- gas-phase reaction NbBr4 → NbBr3 + Br: optB88-vdW//PBE0-D3(BJ) (remark: not checked against measurements) reaction enthalpy at 298 K 358.5 kJ/mol
- HNEtMe adsorbed on α-cristobalite SiO2(101) with 4.9 single silanols per nm², coverage 0.61 per nm², intact: r²SCAN+rVV10 (remark: at best metastable, as a reacted form is lower in r2SCAN+rVV10) minimum H-bond length, surface O-H···N (H···acceptor distance) 1.43 Å, maximum change in C–N bond length upon adsorption 0.019 Å